compound; space group; system; theory; result
AgInGa5; P4/mmm; Pd substituting for Ag, 1 in 8; r2SCAN+SOC; density of states within about 0.4 eV of the Fermi level 0.329 states/eV per atom
LaYRuPd; F-43m; Ru-site Co (Co_Ru), substituted fraction x = 1/8; r²SCAN; density of states within about 0.4 eV of the Fermi level 0.504 states/eV per atom
YCo4Ni8; C2/m; neutral Co vacancy (V_Co), supercell of 26 atoms; HISS; "density of states within about 0.4 eV of the Fermi level 0.231 states/eV per atom; spin polarisation near the Fermi level -0.53 %; net spin moment of the cell 25.55 μB; largest spin moment on one atom 2.214 μB"
Pt5In; P-62m; -; PBEsol+SOC; density of states within about 0.4 eV of the Fermi level 0.944 states/eV per atom